First-principles data

formula; system; theory; remark; result
aqueous cleavage of the Si-N bond of Si(OSi(OH)3)(OH)2-NHSiH3 (a cluster model of nitride with silica on it) by HF2⁻ with NH4⁺; 3 additional explicit water molecules, 1 M preassociated etchant, associative pathway; ωB97M-V/SMD//B3LYP-D4; "this method missed its lab check; ωB97M-V's Si-N barriers are far below those from measured etch rates"; "gas-phase electronic component of the free-energy barrier at 25 °C -46.1 kJ/mol; continuum solvation term of the activation Gibbs energy ΔG‡ at 25 °C -1.8 kJ/mol; ZPE contribution to ΔG‡ at 25 °C 25.7 kJ/mol; thermal enthalpy contribution to the Gibbs free energy of activation at 25 °C -7.7 kJ/mol; entropic component of the activation free energy (−TΔS, 25 °C) 72.9 kJ/mol"
the aqueous oxidation of the Si-H bond of Si(GeH3)3-H (a cluster model of SiGe) by H2SO5; 3 further explicit waters, etchant at 1 mol/L, its parts already together, one-step oxidation; ωB97M-V/SMD//B3LYP-D4; "this method missed its lab check; B3LYP-D4 and ωB97M-V disagree, so the saddle may be misplaced; probably too high, as this functional overestimates saddles with a long O-O bond"; "gas-phase electronic component of the free-energy barrier at 25 °C 87.5 kJ/mol; continuum solvation term of the activation Gibbs energy ΔG‡ at 25 °C 0.0 kJ/mol; ZPE contribution to ΔG‡ at 25 °C -6.2 kJ/mol; thermal enthalpy contribution to the Gibbs free energy of activation at 25 °C 1.6 kJ/mol; entropic component of the activation free energy (−TΔS, 25 °C) 52.9 kJ/mol"
the aqueous cleavage of the In-N bond of [In(OH)3-NH2]⁻ (a cluster model of InN in an alkali) by H3PO4; 3 further explicit waters, etchant at 1 mol/L, a path on which the metal first binds the new group; ωB97M-V/SMD//B3LYP-D4; "this method missed its lab check; the metal has fewer neighbors than in many solids, so may react far more easily than its film; the metal may hold too few waters; ωB97M-V's barriers on metals are below measured ones"; "gas-phase electronic component of the free-energy barrier at 25 °C -14.0 kJ/mol; continuum solvation term of the activation Gibbs energy ΔG‡ at 25 °C 66.8 kJ/mol; thermal enthalpy contribution to the Gibbs free energy of activation at 25 °C -0.6 kJ/mol; entropic component of the activation free energy (−TΔS, 25 °C) 2.0 kJ/mol"
aqueous cleavage of the Si-N bond of Si(SiH3)3-NHSiH3 (a cluster model of silicon-rich nitride) by acid hydrolysis with H3O⁺; microsolvated by 3 extra waters, 1 mol/L etchant, associative route; ωB97M-V/SMD//B3LYP-D4; "this method missed its lab check; rough, as its top isn't a saddle; ωB97M-V's Si-N barriers are far below those from measured etch rates"; "gas-phase electronic component of the free-energy barrier at 25 °C -39.0 kJ/mol; continuum solvation term of the activation Gibbs energy ΔG‡ at 25 °C 18.6 kJ/mol; ZPE contribution to ΔG‡ at 25 °C 9.0 kJ/mol; thermal enthalpy contribution to the Gibbs free energy of activation at 25 °C 3.1 kJ/mol; entropic component of the activation free energy (−TΔS, 25 °C) 48.0 kJ/mol"
In–P bond oxidation in In(OH)₂(H₂O)-PH₂ (InP cluster model) by aqueous H₂O₂; 6 more waters included explicitly, 1 mol dm⁻³ etchant, oxidation proceeds stepwise; ωB97M-V/SMD//B3LYP-D4; "this method missed its lab check; probably too high, as this functional overestimates saddles with a long O-O bond; the metal has fewer neighbors than in many solids, so may react far more easily than its film; the metal may hold too few waters; ωB97M-V's barriers on metals are below measured ones"; "gas-phase electronic component of the free-energy barrier at 25 °C 130.1 kJ/mol; continuum solvation term of the activation Gibbs energy ΔG‡ at 25 °C -1.3 kJ/mol; ZPE contribution to ΔG‡ at 25 °C -7.4 kJ/mol; thermal enthalpy contribution to the Gibbs free energy of activation at 25 °C 0.3 kJ/mol; entropic component of the activation free energy (−TΔS, 25 °C) 1.6 kJ/mol"
HCl attack on a GaF₂(H₂O)-OGa(OH)₂(H₂O) cluster representing Ga₂O₃ with Ga–O bond rupture in aqueous medium; microsolvated by 3 additional H2O, c(preassociated etchant) = 1 mol/L, entering ligand first adds to the metal center; ωB97M-V/SMD//B3LYP-D4; "this method missed its lab check; the metal has fewer neighbors than in many solids, so may react far more easily than its film; the metal may hold too few waters; ωB97M-V's barriers on metals are below measured ones; forms with a further bridge, which can be much lower, were left out"; "gas-phase electronic component of the free-energy barrier at 25 °C 60.5 kJ/mol; continuum solvation term of the activation Gibbs energy ΔG‡ at 25 °C -22.5 kJ/mol; ZPE contribution to ΔG‡ at 25 °C -2.9 kJ/mol; thermal enthalpy contribution to the Gibbs free energy of activation at 25 °C -2.1 kJ/mol; entropic component of the activation free energy (−TΔS, 25 °C) 3.1 kJ/mol"
Ge–Ge bond oxidation in GeH₂(GeH₃)-GeH₃ (a germanium cluster model) by H₂O₂ in aqueous solution; +1 explicit H2O, [etchant] = 1 M, one-step oxidation mechanism; ωB97M-V/SMD//B3LYP-D4; "this method missed its lab check; ωB97M-V's barriers for Ge and SiGe are far above those from measured etch rates"; "gas-phase electronic component of the free-energy barrier at 25 °C 141.2 kJ/mol; continuum solvation term of the activation Gibbs energy ΔG‡ at 25 °C -8.5 kJ/mol; ZPE contribution to ΔG‡ at 25 °C 1.1 kJ/mol; thermal enthalpy contribution to the Gibbs free energy of activation at 25 °C 0.1 kJ/mol; entropic component of the activation free energy (−TΔS, 25 °C) 47.6 kJ/mol"
the aqueous cleavage of the Si-Si bond of SiH(OH)-Si on an edge of a ten-atom cage cut from silicon and capped with H, as on a (100) face (a cluster model of silicon) by HF with H3O⁺; 3 further explicit waters, etchant at 1 mol/L, its parts already together, associative path; ωB97M-V/SMD//B3LYP-D4; this method missed its lab check; "gas-phase electronic component of the free-energy barrier at 25 °C 154.2 kJ/mol; continuum solvation term of the activation Gibbs energy ΔG‡ at 25 °C -127.5 kJ/mol; ZPE contribution to ΔG‡ at 25 °C 14.9 kJ/mol; thermal enthalpy contribution to the Gibbs free energy of activation at 25 °C 0.9 kJ/mol; entropic component of the activation free energy (−TΔS, 25 °C) 51.9 kJ/mol"
the aqueous cleavage of the Sc-O bond of ScF2(H2O)-OSc(OH)2(H2O) (a cluster model of Sc2O3) by H3PO4; 3 further explicit waters, etchant at 1 mol/L, a path on which the metal first binds the new group; ωB97M-V/SMD//B3LYP-D4; "this method missed its lab check; the metal has fewer neighbors than in many solids, so may react far more easily than its film; the metal may hold too few waters; ωB97M-V's barriers on metals are below measured ones; forms with a further bridge, which can be much lower, were left out"; "gas-phase electronic component of the free-energy barrier at 25 °C 6.9 kJ/mol; continuum solvation term of the activation Gibbs energy ΔG‡ at 25 °C 34.7 kJ/mol; ZPE contribution to ΔG‡ at 25 °C 0.4 kJ/mol; thermal enthalpy contribution to the Gibbs free energy of activation at 25 °C -4.8 kJ/mol; entropic component of the activation free energy (−TΔS, 25 °C) 9.1 kJ/mol"
aqueous cleavage of the Si-Si bond of Si(OH)-Si at a corner of a ten-atom cage cut from silicon and capped with H, as on a (111) face (a cluster model of silicon) by water (helped by H3PO4); microsolvated by 3 extra waters, 1 mol/L etchant, associative route; ωB97M-V/SMD//B3LYP-D4; this method missed its lab check; "gas-phase electronic component of the free-energy barrier at 25 °C 14.1 kJ/mol; continuum solvation term of the activation Gibbs energy ΔG‡ at 25 °C 43.0 kJ/mol; ZPE contribution to ΔG‡ at 25 °C -9.1 kJ/mol; thermal enthalpy contribution to the Gibbs free energy of activation at 25 °C 0.9 kJ/mol; entropic component of the activation free energy (−TΔS, 25 °C) 53.7 kJ/mol"
aqueous Ge(OH)F₂-OSiH₃ + HF reaction (Ge–O cleavage, SiGe oxide cluster model); microsolvated by 3 extra waters, 1 mol/L etchant, associative route; ωB97M-V/SMD//B3LYP-D4; "this method missed its lab check; another path, with a much lower barrier, may be taken instead"; "gas-phase electronic component of the free-energy barrier at 25 °C -6.5 kJ/mol; continuum solvation term of the activation Gibbs energy ΔG‡ at 25 °C 52.2 kJ/mol; ZPE contribution to ΔG‡ at 25 °C -4.1 kJ/mol; thermal enthalpy contribution to the Gibbs free energy of activation at 25 °C 0.9 kJ/mol; entropic component of the activation free energy (−TΔS, 25 °C) -3.6 kJ/mol"
cleavage of the Si(OH)-Si back bond (the Si-Si bond) by aqueous OH⁻ and N(CH₃)₄⁺ at a corner of a ten-atom Si cluster capped with H, representing a Si(111) face; 3 additional explicit water molecules, 1 M preassociated etchant, direct pathway without adduct formation; ωB97M-V/SMD//B3LYP-D4; "this method missed its lab check; a lower path may exist"; "gas-phase electronic component of the free-energy barrier at 25 °C 63.7 kJ/mol; continuum solvation term of the activation Gibbs energy ΔG‡ at 25 °C 8.2 kJ/mol; ZPE contribution to ΔG‡ at 25 °C -9.9 kJ/mol; thermal enthalpy contribution to the Gibbs free energy of activation at 25 °C -4.7 kJ/mol; entropic component of the activation free energy (−TΔS, 25 °C) 10.8 kJ/mol"